Simulation summary

[DFT (PBEsol)] bare Ru(0001) surface, band of the antisymmetric N-C stretch of CH3 bonded to N (mixed with the rock of CH3 bonded to N; one mode per cell) at the reacting site before the step NMe2* → MeN=CH2* + H* (earlier: NMe2 is adsorbed alone), 1.0 nm² supercell: average length of the bonds undergoing the stretching vibration = 1.458 Å
[DFT (PBEsol)] hydroxylated (101) face of α-cristobalite SiO2 with 4.9 OH nm⁻² present as single silanols, band of the O-H stretch of weakly hydrogen-bonded OH bonded to Si (the lower in wavenumber of 2 such; one mode per cell) at the reacting site before the step O-SiMe3* + MoO2Cl2 → O-MoO2Cl* + SiMe3Cl (earlier: SiMe3(NMe2) binds at O-H and loses NMe2 as HNMe2), 1.6 nm² supercell: average length of the bonds undergoing the stretching vibration = 0.984 Å
[DFT (PBEsol)] fluorinated α-Al2O3(1-102), with 8.2 terminal F and 8.2 bridging F per nm², band of the Al-F stretch of F bonded to Al (the higher in wavenumber of 2 such; one mode per cell), 1.2 nm² supercell: average length of the bonds undergoing the stretching vibration = 1.634 Å
[r2SCAN+rVV10] (0001) face of beta-Si3N4 carrying 6.0 NH2 sites and 6.0 NH sites per nm², band of the symmetric N-H stretch of weakly hydrogen-bonded NH2 bonded to Si (one mode per cell) at the reacting site after the step Ru(chd)(CO)3 → Ru(chd)(CO)2* + CO (chd = 1,3-cyclohexadiene), 1.5 nm² supercell (remark: the product may have lower forms): average length of the bonds undergoing the stretching vibration = 1.009 Å, longitudinal interatomic force constant (Cartesian IFC) of the bond = 42.2 eV/Å², H-bond distance from H to the acceptor C or N = 2.31 Å
[rev-vdW-DF2] otherwise hydrogen-covered silicon (110) face, band of the Ge-Si stretch of SiH3 bonded to Ge (one mode per cell) at the reacting site after the step Si2H6(g) → SiH3* + SiH3* (at two bonded surface atoms (bare Si and bare Ge)), 1.3 nm² supercell (remark: the product may have lower forms): average length of the bonds undergoing the stretching vibration = 2.412 Å
[DFT (PBEsol)] amorphous InGaZnO4 with 6.9 OH/nm², band of the W-F stretch of F bonded to W (the 2nd highest in wavenumber of 3 such; one mode per cell) at the reacting site before the step O-WF5* + H2O → O-WF4(OH)* + HF (earlier: WF6 binds at O-H and loses F as HF), 1.2 nm² supercell (remark: one small patch, and a learned potential made the glass): average length of the bonds undergoing the stretching vibration = 1.904 Å
[r2SCAN+rVV10] one-third dissociated H2S monolayer on zinc-blende ZnS(110) (one molecule per surface Zn, fragments SH and H), band of the less bonded S-H stretch of hydrogen-bonded SH2 bonded to Zn (one mode per cell) at the reacting site before the step S-H* + SiMe3(NMe2) → S-SiMe3* + HNMe2, 1.2 nm² supercell: average length of the bonds undergoing the stretching vibration = 1.362 Å, longitudinal interatomic force constant (Cartesian IFC) of the bond = 21.3 eV/Å², length of the H···S hydrogen bond = 2.56 Å
[r2SCAN+rVV10] amorphous HfO2 with 6.7 OH/nm², band of the O-H stretch of weakly hydrogen-bonded OH bonded to two Hf (the higher in wavenumber of 2 such; 2 modes per cell) at the reacting site after the step O-H* + HfCl4 → O-HfCl3* + HCl, 1.2 nm² supercell (remark: one small patch, and a learned potential made the glass; the product may have lower forms): average length of the bonds undergoing the stretching vibration = 0.965 Å, longitudinal interatomic force constant (Cartesian IFC) of the bond = 47.7 eV/Å², H-bond distance from H to the acceptor Cl or O = 2.57 Å
[r2SCAN+rVV10] bare cubic bixbyite In2O3(111), band of the antisymmetric Mo-O stretch of O bonded to In and Mo (2 modes per cell) at the reacting site after the step MoO2Cl2 → MoO2Cl* + Cl*, 1.8 nm² supercell (remark: other bonds also changed, which the equation doesn't show; the product may have lower forms): average length of the bonds undergoing the stretching vibration = 1.739 Å
[r2SCAN+rVV10] bare Cu(111) surface, band of the antisymmetric Mo-O stretch of O bonded to Cu and Mo (one mode per cell) at the reacting site after the step MoO2Cl2 → MoO2Cl* + Cl*, 0.9 nm² supercell (remark: the product may have lower forms): average length of the bonds undergoing the stretching vibration = 1.735 Å, longitudinal interatomic force constant (Cartesian IFC) of the bond = 35.9 eV/Å²